crystal, system, method, remark, nuclear quadrupole coupling constant C_Q of ⁷¹Ga [MHz], electric field gradient asymmetry parameter
"InGaZnO4 (amorphous, low density, 5.53 g/cm³)", "Ga atom (bonded to 4 O; 3.92 Å from the defect) at an O vacancy holding one H (charge -1; as H on metal; the missing O was bonded to 1 Ga and 3 Zn; nearest metals Zn at 2.0 Å, Ga at 2.2 Å, Zn at 2.5 Å, Zn at 2.5 Å and Zn at 2.7 Å)", r2SCAN, "such values missed their lab check; a learned potential made the glass; it may ionize in a larger cell; metals trap two of the electrons, and in HSE06 such forms are almost never as stable as charge +1", -14.3, 0.61